HSE06 hybrid DFT run on orthorhombic InGaAl2N3P (space group Imm2, orthorhombic) (remark: doubtful: it includes the strain energy of another functional's geometry) finished: energy relative to the Cm ordering = 7.164 meV atom⁻¹
rev-vdW-DF2 run on triclinic BiSbS4 (space group P1, triclinic), P1 order with 60% unlike pairs finished: energy relative to the Cm ordering = 0.684 meV atom⁻¹
BEEF-vdW run on Cu2CdSnSe3Te (space group Amm2) (remark: doubtful: it includes the strain energy of another functional's geometry) finished: energy relative to the Cm ordering = 5.330 meV atom⁻¹
GGA-PBEsol run on MgHgSe2 (space group Pm) finished: energy relative to the Cm ordering = 0.970 meV atom⁻¹
GGA-PBEsol run on Sr2BiSbO2S3 (space group P-1), P-1 order with 60% unlike pairs (remark: doubtful: it relaxed to a cell whose proportions differ from the given one's by over 8%) finished: energy relative to the Cm ordering = -0.564 meV atom⁻¹
HSE06 hybrid DFT run on orthorhombic Ag2CdSnSe3Te (space group Amm2, orthorhombic) (remark: doubtful: it includes the strain energy of another functional's geometry) finished: energy relative to the Cm ordering = 40.91 meV atom⁻¹
MS1 run on triclinic ordered In0.2Al0.8As0.2P0.2Sb0.6 (space group P1, triclinic), P1 order with 80% unlike pairs finished: energy relative to the Cm ordering = -0.742 meV atom⁻¹
vdW-DF2 run on monoclinic Ag2CdGeS3Te (space group Pc, monoclinic) (remark: doubtful: it includes the strain energy of another functional's geometry) finished: energy relative to the Cm ordering = -4.693 meV atom⁻¹